First-principles data

Compound	System	Functional	Remark	Result
a-InZnO (In:Zn = 1:2)	O atom (neighbours Zn at 1.86 Å (which has 3 O), Zn at 1.90 Å (4 O), Zn at 1.94 Å (4 O); 3.28 Å from the defect) at an O vacancy (charge 0; the missing O was bonded to 1 In and 3 Zn; nearest metals In at 1.3 Å, Zn at 1.7 Å, Zn at 2.4 Å, Zn at 2.6 Å and Zn at 3.5 Å)	r2SCAN meta-GGA	such values missed their lab check; a learned potential made the glass	NQCC C_Q for ¹⁷O 5.26 MHz; EFG asymmetry parameter η 0.60
gas-phase dissociative ionization e⁻ + AuMe(PMe3) → Au(PMe3) + CH3⁺ + 2 e⁻	-	ωB97M-V//ωB97X-D3(BJ)	not checked against measurements	thermodynamic threshold energy at 0 K 13.02 eV
fourth transition state in the aqueous cleavage of the Ge-N bond of Ge(OH)3-NHGe(OH)3 (a cluster model of the oxidised surface of a nitride of Ge) by F⁻	3 further explicit waters, etchant at 1 mol/L, associative path; at this point: Ge-N breaks	B3LYP-D4/C-PCM	-	Ge–N(leaving group) distance 3.309 Å; imaginary frequency magnitude 33 1/cm
bare TiN(100)	F atom (in C4F5; bonded to C; one of 4 alike) of reacted hexafluorobutadiene (split into C4F5 (on Ti) and F (on Ti)), coverage 0.86 per nm²	r²SCAN+rVV10	other products may be lower	F–C bond length 1.31 Å; height h above the top non-H atom of the adsorbate-free slab 4.5 Å
gas-phase conversion of WOCl4 to WO(SiHCl2)Cl3 via silylation by SiH2Cl2 with release of HCl	-	PW6B95-D3(BJ)//ωB97X-D3(BJ)	not checked against measurements	molar reaction enthalpy ΔrH at T = 298 K 60.9 kJ mol⁻¹
aniline adsorbed on a free monolayer of WSe2	molecular adsorbate, areal density 0.66 nm⁻²	HSE06-D3//r²SCAN+rVV10	not checked against measurements	adsorption energy (negative if bound) -0.89 eV
O(2×1)/Mo(110) with threefold-hollow adsorption at θ_O = 0.5	Mo atom (bonded to 2 O and 2 Cl, and to O and Mo of the surface) of intact adsorbed MoO2Cl2, adsorbed at an areal density of 0.89/nm²	r²SCAN ΔSCF on r²SCAN+rVV10 geometries	its lab check passed, but had no case like this; partly dissociated, with a bond stretched by over 18%; less sure for a transition metal in a compound	Mo 3d5/2 XPS peak position on a Fermi-referenced binding-energy scale calibrated with one measured line 229.84 eV; ΔBE(Mo 3d5/2) vs. the substrate peak 1.95 eV; Mo 3d5/2 initial-state shift vs. the substrate line 2.19 eV; core-hole screening contribution to the Mo 3d5/2 BE shift relative to the substrate signal -0.24 eV
electron attachment to an isolated SeH(NH2) molecule with dissociation into neutral SeH and the NH2⁻ anion	-	ωB97M-V//ωB97X-D3(BJ)	not checked against measurements	thermodynamic threshold energy at 0 K 1.65 eV
isolated scandium atom on a free-standing hexagonal BN monolayer with a single boron vacancy	at the top of the penetration barrier	r²SCAN+rVV10	-	magnitude of z relative to the sheet midplane 0.12 Å; net atomic charge of Sc from Bader analysis 1.90 e; Hirshfeld spin moment of Sc 0.00 μ_B; N↑ − N↓ 0 μ_B; shortest Sc–N distance d_min 1.91 Å; shortest Sc–B distance d_min 2.60 Å
a-SiO2 with a surface OH coverage of 4.1 per nm²	reaction O-H* + Ru(EtCp)2 → O-Ru(EtCp)* + EtCpH (Ru(EtCp)2 = bis(ethylcyclopentadienyl)ruthenium) at a full inhibitor layer of dichlorodimethylsilane (bound by SiMe2Cl2 + H* → SiC2H6Cl* + HCl; 2.8 per nm²), surface cell area 1.45 nm², p = 10 Pa	transition-state theory on rev-vdW-DF2//r²SCAN+rVV10	not checked against measurements; one patch of a glass that a learned potential made; the slab has a lower form; with estimated vibrations	log10(net TOF / s⁻¹) at 150 °C, without competing reactions -25.0; log10(net TOF / s⁻¹) at 250 °C, without competing reactions -20.8; log10(net TOF / s⁻¹) at 350 °C, without competing reactions -18.0
unsupported 12-cation-layer (010) slab cleaved from ferroelectric o-HfO2 (Pca21)	polar axis: c, adsorbates: none	one-shot HSE06 on r²SCAN+rVV10 orbitals and geometries	not checked against measurements	surface energy per unit area (mean of both faces) 1.9 J/m^2; relative energy with the bulk monoclinic (P21/c) phase set to zero 336.4 meV per cation; parent-crystal ΔE vs. bulk monoclinic (P21/c) 71.9 meV per cation
amorphous Si3N4 with 4.3 NH2 and 4.3 NH per nm² versus amorphous SiO2 with 4.1 OH per nm²	initial uptake of tricarbonyl(trimethylenemethane)ruthenium after the inhibitor acetylacetone (enol) (100 Pa; a layer with a one-molecule gap in each cell wherever it stays), precursor at 10 Pa	transition-state theory on ωB97M-V//r²SCAN+rVV10 (no better than guessing on published processes)	r2SCAN+rVV10 missed its lab check on sticking probabilities; first steps on ideal surfaces, not a film's selectivity; one patch of a glass that a learned potential made; the limits are for a further step that takes 1 s or no time; the reference surface relaxed to a lower form; the slab has a lower form; this approach missed its lab check on selectivity	lower limit of lg(r_Si3N4/r_SiO2) at 150 °C -6.0; lower limit of lg(r_Si3N4/r_SiO2) at 250 °C -5.3; lower limit of lg(r_Si3N4/r_SiO2) at 350 °C -5.0; upper end of the estimated range of log10 of the Si3N4-to-SiO2 uptake rate ratio at 150 °C -4.7; upper end of the estimated range of log10 of the Si3N4-to-SiO2 uptake rate ratio at 250 °C -2.6; upper end of the estimated range of log10 of the Si3N4-to-SiO2 uptake rate ratio at 350 °C 0.0